First-principles data

Q: What does PBE0-D3(BJ)//ωB97X-D3(BJ) give for the gas-phase ion-pair formation e⁻ + GaH2(OH2) → GaH2⁻ + H2O⁺ + e⁻ (remark: not checked against measurements)?
A: The thermochemical threshold energy at 0 K is 11.66 eV.

Q: What does r²SCAN on HSE06 geometries give for a pair made of H in an interstitial position and a substitutional Au impurity in elemental silicon (Si) (charge 0, spin 1, about Cs symmetry, nucleus: Au with 1 H at 1.71 Å and 4 Si at 2.36 to 2.55 Å, part of the defect and with the most spin) (remark: transition-metal guests' couplings missed their lab check; the ground state is unsure; the orbital term is left out, and may be large)?
A: The isotropic ¹⁹⁷Au hyperfine coupling a is -34.4 MHz and the axial ¹⁹⁷Au hyperfine coupling b (A∥ = a + 2b) is -8.46 MHz.

Q: What does r²SCAN+rVV10 give for the reaction Y* + Hacac(g) → Y(acac)* + H* (on O) at a top Y atom (originally bonded to 5 O) on pristine bixbyite Y₂O₃(111) surface (A = 1.94 nm² per surface cell) (remark: not checked against measurements; a state may be metastable)?
A: The reaction energy of the ligand's uptake is -3.22 eV.

Q: What does r²SCAN on r²SCAN+rVV10 geometries give for an unsupported GaN(110) film (NaCl structure, Fm-3m, 7 cation layers) (clean slab) (remark: not checked against measurements; unsure, as the film's gap is nearly or fully closed in r2SCAN+rVV10; it may have no barrier to the lower form; only metastable)?
A: The surface energy (mean of both faces) is 2.08 J/m², the energy relative to the bulk wurtzite (P63mc) phase is 1396.6 meV per cation and the magnitude of the difference between its faces' vacuum levels is 0.01 eV.

Q: What does r2SCAN meta-GGA give for metallic silver (Ag) in Fm-3m ((001)[100] shear loading, all other σ_ij = 0) (remark: this method missed its lab check)?
A: The ideal shear strength (first peak of the true stress) is 3.11 GPa and the ratio of the ideal strength to the shear modulus is 0.075.

Q: What does DFT (PBEsol) give for the band of the rock of CH3 bonded to C (the 2nd highest in wavenumber of 3 such; 3 modes per cell) at the reacting site after the step O-H* + Hf(NEtMe)4 → O-Hf(NEtMe)3* + HNEtMe on Ge(100)-(2×1) with 0.5 ML OH and 0.5 ML H (one of each on every dimer, OH all on one side of the row) (A_cell = 1.3 nm²) (remark: not checked against measurements; the product may have lower forms)?
A: The infrared intensity (per cell, field normal to the surface) is 13 km/mol.

Task: estimate the PBE0-D3(BJ) result for the gas-phase reaction ScCp2(CF3) → ScCp2 + CF3 (remark: not checked against measurements).
Answer: bond dissociation enthalpy at 298 K 297.9 kJ/mol and reaction entropy at 298 K and 1 bar 187 J/(mol K)

Q: What does r²SCAN+rVV10 give for interstitial C at the coincidence interface of Al3Sc(111) with two sheets of graphene (one solute atom per 0.87 nm², matched at 3:16 surface cells, rotated by 30°, graphene strained by 1.8% and 1.8%) (remark: the same calculation in r2SCAN missed its lab check; an idealized interface, with no sites tried inside the graphene; may not be fully relaxed)?
A: The Rice-Wang change in the work of separation per solute atom (negative if embrittling) (solute on the graphene fracture surface) is 6.07 eV and the change in the work of separation per area (solute on the graphene fracture surface) is 1.12 J/m².

Task: estimate the HISS result for missing O atom with N added, near the boundary of amorphous Al₂O₃ on amorphous InGaZnO₄ (5.1 Å deep in a-Al₂O₃, measured from interface 2) (remark: one site in one model; includes a wider rearrangement of the stack; the same calculation in HSE06 missed its lab check).
Answer: transition level above valence band of amorphous InGaZnO4 (+2/+1) 2.79 eV, transition level above valence band of amorphous InGaZnO4 (+2/0) 2.69 eV and transition level above valence band of amorphous InGaZnO4 (+1/0) 2.59 eV

Q: What does rev-vdW-DF2 give for H adatom on a freestanding 2H-MoS₂ monolayer (remark: such values missed their lab check)?
A: The transition level above valence band (+1/0) is 0.99 eV, the transition level below conduction band (+1/0) is 0.74 eV, the transition level relative to the vacuum level (+1/0) is -5.17 eV, the transition level above valence band (0/-1) is 1.64 eV, the transition level below conduction band (0/-1) is 0.08 eV and the transition level relative to the vacuum level (0/-1) is -4.52 eV.

Task: estimate the LAK ΔSCF on r²SCAN geometries result for an O atom (neighbours Ga at 1.91 Å (which has 3 O), In at 2.20 Å (6 O), In at 2.22 Å (5 O), In at 2.31 Å (6 O); 2.61 Å from the defect) at an O vacancy holding one H (charge -1; as H on metal; the missing O was bonded to 2 In and 1 Ga; nearest metals In at 1.7 Å, In at 1.8 Å, In at 2.1 Å, In at 3.0 Å and In at 3.6 Å) in amorphous In-Ga-Zn oxide (In:Ga:Zn = 4:1:1) (remark: not checked against measurements; a learned potential made the glass; it may ionize in a larger cell; metals trap two of the electrons, and in HSE06 such forms are almost never as stable as charge +1; without the cell's charged background, about 0.2 eV higher per unit of positive charge).
Answer: core-level O 1s binding-energy shift (relative to its element's mean in the defect-free film) 0.13 eV

Q: What does r2SCAN meta-GGA give for a pair made of Ge incorporated on the Si sublattice and F incorporated on the O sublattice in alpha-quartz silicon(IV) oxide in P3₂21 (defect charge of +1)?
A: The Bader charge of O (mean over 3 atoms 2.1 Å from the defect's centre) is -1.40 e, the Bader charge of Si (one atom 2.5 Å from the defect's centre) is 3.26 e, the Bader charge of O (one atom 3.0 Å from the defect's centre) is -1.62 e, the Bader charge of Si (one atom 3.3 Å from the defect's centre) is 3.26 e, the Bader charge of O (one atom 3.3 Å from the defect's centre) is -1.62 e and the Bader charge of O (mean over 2 atoms 3.4 Å from the defect's centre) is -1.63 e.